Simulation summary

r²SCAN run on Hf4N7Y4 (P-3m1) finished: formation energy per atom = -1.8 eV/atom
r²SCAN+rVV10 run on AlLa4N5 (Cmc2_1) finished: formation energy per atom = -1.6 eV/atom
r²SCAN run on AlBaP3Th (Cmcm) finished: formation energy per atom = -1.3 eV/atom
r²SCAN run on diopside (CaMgSi2O6) (C2/c) finished: formation energy per atom = -3.2 eV/atom; vs experiment: formation enthalpy = -765.4 kcal/mol (diopside, 298 K)
r²SCAN run on Ti2AgN (P-3m1) finished: formation energy per atom = -1.0 eV/atom
r²SCAN+rVV10 run on Ag2CdSeSiTe3 (Cm) finished: formation energy per atom = -0.2 eV/atom
r²SCAN run on PdRe3Ta4 (P4/mmm) finished: formation energy per atom = -0.4 eV/atom
r²SCAN run on Ca3MgSnTe5 (R3m) finished: formation energy per atom = -1.4 eV/atom
r²SCAN run on CaGa2O6Si (P-1) finished: formation energy per atom = -2.7 eV/atom
r²SCAN+rVV10 run on CsPt3In4Ga (P6/mmm) finished: formation energy per atom = -0.4 eV/atom
r²SCAN+rVV10 run on CuNbF8 (P-1) finished: formation energy per atom = -2.6 eV/atom
r²SCAN run on Lu2O7Sc3 (Cm) finished: formation energy per atom = -3.7 eV/atom
r²SCAN run on Au12Cu56Si9 (R-3) finished: formation energy per atom = 0.0 eV/atom
r²SCAN run on BaP2Ti (P4/nmm) finished: formation energy per atom = -1.3 eV/atom
r²SCAN run on Mg4Ni4RuRh3In4 (P-43m) finished: formation energy per atom = -0.3 eV/atom
r²SCAN+rVV10 run on Mo15Sn2Bi2 (P4/mmm) finished: formation energy per atom = 0.0 eV/atom
optB86b-vdW run on NaRu11O44(BrO3) (P1) finished: formation energy per atom = -0.7 eV/atom
r²SCAN run on Ac2O7Pd2 (Fd-3m) finished: formation energy per atom = -1.9 eV/atom
GGA-PBEsol run on B2HMoTeTi4 (I4/mcm) finished: formation energy per atom = -0.7 eV/atom
r²SCAN+U run on NiO8Rh3Sb (R-3m) finished: formation energy per atom = -1.0 eV/atom
r²SCAN run on Os2Re3Sc2Zr (R-3m) finished: formation energy per atom = -0.4 eV/atom
r²SCAN run on CoHfSn (F-43m) finished: formation energy per atom = -0.4 eV/atom
GGA-PBEsol run on SnSiO4 (Cmcm) finished: formation energy per atom = -2.2 eV/atom
r²SCAN run on Hf13Mo3N16 (Cmmm) finished: formation energy per atom = -1.6 eV/atom
r²SCAN run on GaHfNi2 (Fm-3m) finished: formation energy per atom = -0.6 eV/atom
r²SCAN run on germanium arsenide (R3m) finished: formation energy per atom = 0.0 eV/atom
r²SCAN run on CoNi5Al2 (I4/mmm) finished: formation energy per atom = -0.4 eV/atom
r²SCAN+rVV10 run on Ag2HgGeTeS3 (Cm) finished: formation energy per atom = -0.2 eV/atom
r²SCAN+rVV10 run on HfO4Th (C2/c) finished: formation energy per atom = -4.0 eV/atom
r²SCAN run on C3Sn2Ti4 (P-3m1) finished: formation energy per atom = -0.7 eV/atom
r²SCAN run on O56PbSc16Si15 (R-3m) finished: formation energy per atom = -3.3 eV/atom
PBE0 run on LiSrYMg3N4 (Pc) finished: formation energy per atom = -0.9 eV/atom